Simulation summary

cubic Sc3MnS4 (Pm-3m) | PET-OMat-S (machine-learned potential) | bulk modulus B0: 93 GPa